Simulation summary

2H-MoSe2 (P63/mmc) with P on 1% of the Se sites (3.2×10²⁰ cm⁻³) (bulk layered crystal, periodic array of neutral dopants, at the undoped r2SCAN+rVV10 lattice, no spin-orbit coupling) was studied in LAK on r2SCAN+rVV10 geometries (remark: not checked against measurements), where its energy of the conduction valley at 0.25 of the way from K to H relative to the band edge in the undoped host equals 0.172 eV, its change in the conduction valley energy at 0.25 of the K→H path relative to the band edge due to doping equals -0.009 eV, its energy separation of the K valence valley below the VBM in the pristine host equals 0.315 eV and its doping-induced change in the K valence valley depth beneath the valence band top equals 0.030 eV.